Within LDA, SrW2S6 (C2/m) is found to have an effective mass of electrons of 0.50 m₀. Within HSE06, Ba₂SeH₂ (I4/mmm) (uniaxially strained by -0.8% along [100]) is found to have an effective mass of electrons of 0.46 m₀.